First-principles data

We ran DFT (r2SCAN) on HfZr2Ni4Bi2Sb2 (space group I-42m, no. 121) and found that its size of the Zr NMR quadrupolar coupling CQ is 10.6 MHz, its highest-frequency Zr NQR line is 3.18 MHz, its zz component of the Ni electric-field-gradient tensor in its principal axis system is -2.75 ×10²¹ V/m², its ηQ(Ni) is 0.65, its size of the Ni NMR quadrupolar coupling CQ is 10.8 MHz and its highest-frequency Ni NQR line is 5.75 MHz.
We ran DFT (r2SCAN) on Zr3InN (space group P4/mbm, no. 127) and found that its size of the N NMR quadrupolar coupling CQ is 1.36 MHz and its highest-frequency N NQR line is 1.02 MHz.
When LaGaTeO6 (space group P-31c, no. 163) is calculated with DFT (r2SCAN), the size of the Ga NMR quadrupolar coupling CQ is 6.30 MHz, the highest-frequency Ga NQR line is 3.15 MHz, the zz component of the Te electric-field-gradient tensor in its principal axis system is 1.82 ×10²¹ V/m², the ηQ(Te) is 0.00, the zz component of the O electric-field-gradient tensor in its principal axis system is 9.71 ×10²¹ V/m² and the ηQ(O) is 0.60.
We ran DFT (r2SCAN) on SrMnRuGe2 (space group I-4m2, no. 119) and found that its size of the Mn NMR quadrupolar coupling CQ is 22.2 MHz, its highest-frequency Mn NQR line is 6.67 MHz, its zz component of the Ru electric-field-gradient tensor in its principal axis system is 0.05 ×10²¹ V/m², its ηQ(Ru) is 0.00, its size of the Ru NMR quadrupolar coupling CQ is 0.505 MHz and its highest-frequency Ru NQR line is 0.152 MHz.
We ran DFT (r2SCAN) on VRuAu (space group P4/nmm, no. 129) and found that its size of the Ru NMR quadrupolar coupling CQ is 29.9 MHz and its highest-frequency Ru NQR line is 8.97 MHz.
We ran DFT (r2SCAN) on SrCaSiO4 (space group P2_1/m, no. 11) and found that its size of the Ca NMR quadrupolar coupling CQ is 2.65 MHz, its highest-frequency Ca NQR line is 0.551 MHz, its zz component of the Si electric-field-gradient tensor in its principal axis system is 1.02 ×10²¹ V/m² and its ηQ(Si) is 0.51.
When Zr3Pd3Sb4 (space group I-43d, no. 220) is calculated with DFT (r2SCAN), the size of the Sb NMR quadrupolar coupling CQ is 152 MHz and the highest-frequency Sb NQR line is 45.6 MHz.
When Cs4AsH (space group C2/c, no. 15) is calculated with r2SCAN+rVV10, the size of the H NMR quadrupolar coupling CQ is 0.0027 MHz and the highest-frequency H NQR line is 0.0023 MHz.
We ran DFT (r2SCAN) on TiNb2Sn (space group P4/mmm) and found that its size of the Nb NMR quadrupolar coupling CQ is 40.0 MHz, its highest-frequency Nb NQR line is 6.22 MHz, its zz component of the Sn electric-field-gradient tensor in its principal axis system is -0.35 ×10²¹ V/m² and its ηQ(Sn) is 0.00.
We ran DFT (r2SCAN) on Ca6GaAl (space group I4/mmm) and found that its size of the Al NMR quadrupolar coupling CQ is 2.17 MHz and its highest-frequency Al NQR line is 0.652 MHz.
When Cu2ZnF6 (space group Pnnm, no. 58) is calculated with r2SCAN+U, the size of the Zn NMR quadrupolar coupling CQ is 12.5 MHz and the highest-frequency Zn NQR line is 3.76 MHz.
When MgMnF5 (space group P2_1/c, no. 14) is calculated with r2SCAN+U, the size of the Mn NMR quadrupolar coupling CQ is 44.1 MHz and the highest-frequency Mn NQR line is 13.2 MHz.
When BiZnIn2O6 (space group R3, no. 146) is calculated with DFT (r2SCAN), the size of the Zn NMR quadrupolar coupling CQ is 7.38 MHz and the highest-frequency Zn NQR line is 2.21 MHz.
When NASICON-type Na4Zr2Ge3O12 is calculated with DFT (r2SCAN), the size of the Ge NMR quadrupolar coupling CQ is 12.3 MHz and the highest-frequency Ge NQR line is 1.98 MHz.
We ran DFT (r2SCAN) on SrZrPt (space group P4/nmm, no. 129) and found that its size of the Zr NMR quadrupolar coupling CQ is 28.4 MHz and its highest-frequency Zr NQR line is 8.53 MHz.
When MgPd2Zn2Ga2 (space group R-3m) is calculated with DFT (r2SCAN), the size of the Pd NMR quadrupolar coupling CQ is 44.9 MHz, the highest-frequency Pd NQR line is 13.5 MHz, the zz component of the Zn electric-field-gradient tensor in its principal axis system is -2.41 ×10²¹ V/m², the ηQ(Zn) is 0.00, the size of the Zn NMR quadrupolar coupling CQ is 7.10 MHz and the highest-frequency Zn NQR line is 2.13 MHz.
When C6H6KNaO7 (space group P-1, no. 2) is calculated with r2SCAN+rVV10, the size of the Na NMR quadrupolar coupling CQ is 1.75 MHz and the highest-frequency Na NQR line is 0.941 MHz.
We ran DFT (r2SCAN) on Sc6GaAs2S3 (space group C2/m, no. 12) and found that its size of the As NMR quadrupolar coupling CQ is 5.39 MHz and its highest-frequency As NQR line is 2.93 MHz.
We ran DFT (r2SCAN) on Pd3InBi2 (space group Cmcm, no. 63) and found that its size of the Bi NMR quadrupolar coupling CQ is 93.7 MHz and its highest-frequency Bi NQR line is 15.3 MHz.
When NbV2Ga4 (space group I4/mmm) is calculated with DFT (r2SCAN), the size of the V NMR quadrupolar coupling CQ is 4.69 MHz, the highest-frequency V NQR line is 1.00 MHz, the zz component of the Ga electric-field-gradient tensor in its principal axis system is -5.85 ×10²¹ V/m², the ηQ(Ga) is 0.54, the size of the Ga NMR quadrupolar coupling CQ is 24.2 MHz and the highest-frequency Ga NQR line is 12.7 MHz.
We ran DFT (r2SCAN) on CuCrTiS4 (space group P2/m, no. 10) and found that its size of the Ti NMR quadrupolar coupling CQ is 8.39 MHz and its highest-frequency Ti NQR line is 1.74 MHz.
When C8H16N2O6Zn (space group P2_1/c, no. 14) is calculated with r2SCAN+rVV10, the size of the Zn NMR quadrupolar coupling CQ is 14.7 MHz and the highest-frequency Zn NQR line is 4.03 MHz.
We ran DFT (r2SCAN) on Y2MnNiAl4 (space group Amm2) and found that its size of the Ni NMR quadrupolar coupling CQ is 14.8 MHz and its highest-frequency Ni NQR line is 7.45 MHz.
We ran DFT (r2SCAN) on LiPaPd2As2 (space group P-3m1, no. 164) and found that its size of the As NMR quadrupolar coupling CQ is 34.7 MHz and its highest-frequency As NQR line is 17.4 MHz.
When NaCaGeO3(OH) (space group P21) is calculated with DFT (r2SCAN), the size of the Ca NMR quadrupolar coupling CQ is 1.64 MHz, the highest-frequency Ca NQR line is 0.345 MHz, the zz component of the Ge electric-field-gradient tensor in its principal axis system is 8.51 ×10²¹ V/m², the ηQ(Ge) is 0.26, the size of the Ge NMR quadrupolar coupling CQ is 40.3 MHz and the highest-frequency Ge NQR line is 6.68 MHz.
When MgNbIr2 (space group P4/mmm, no. 123) is calculated with DFT (r2SCAN), the size of the Nb NMR quadrupolar coupling CQ is 7.22 MHz and the highest-frequency Nb NQR line is 1.20 MHz.
We ran DFT (r2SCAN) on SrAg2Zn (space group Cmcm, no. 63) and found that its size of the Zn NMR quadrupolar coupling CQ is 4.21 MHz and its highest-frequency Zn NQR line is 1.25 MHz.
We ran r2SCAN+rVV10 on Sr4ZnN (space group C2/m, no. 12) and found that its size of the N NMR quadrupolar coupling CQ is 0.423 MHz and its highest-frequency N NQR line is 0.378 MHz.
When SrPdAuSn2 (space group P4/nmm, no. 129) is calculated with DFT (r2SCAN), the size of the Pd NMR quadrupolar coupling CQ is 11.7 MHz and the highest-frequency Pd NQR line is 3.51 MHz.
When MnPd3Cu3 (space group P6_3/m, no. 176) is calculated with DFT (r2SCAN), the size of the Pd NMR quadrupolar coupling CQ is 59.7 MHz, the highest-frequency Pd NQR line is 17.5 MHz, the zz component of the Cu electric-field-gradient tensor in its principal axis system is -1.89 ×10²¹ V/m², the ηQ(Cu) is 0.65, the size of the Cu NMR quadrupolar coupling CQ is 10.0 MHz and the highest-frequency Cu NQR line is 5.36 MHz.
We ran DFT (r2SCAN) on TiGeO4 (space group I-4m2) and found that its size of the Ge NMR quadrupolar coupling CQ is 3.81 MHz and its highest-frequency Ge NQR line is 0.635 MHz.
When Rb3K2NaI6 (space group C2/m, no. 12) is calculated with r2SCAN+rVV10, the size of the Na NMR quadrupolar coupling CQ is 0.102 MHz and the highest-frequency Na NQR line is 0.056 MHz.